Y3Co3Sn (space group Cmcm) / PBEsol+DMFT / largest paramagnetic-state d-shell local moment at long times 0.380 Bohr magnetons / highest instantaneous on-site magnetic moment of the d electrons 1.495 Bohr magnetons / quasiparticle mass enhancement 1/Z 1.469
NiMn2PdPt2Fe2 (space group C2/m, monoclinic) / r2SCAN+rVV10 / density of states within about 0.2 eV of the Fermi energy 0.485 states/eV per atom / spin polarization near the Fermi level -47.92 % / max. atomic spin moment m_s 4.000 Bohr magnetons
L12 GaPt3 / LDA / density of states within about 0.2 eV of the Fermi energy 0.643 states/eV per atom / mean carrier speed at the Fermi energy 3.519 10⁵ m/s
CdFr4P2 (space group R-3m, rhombohedral) / HSE06 / calculated minimum direct band gap 1.120 eV / harmonic mean of the directional hole effective masses 1.069 m₀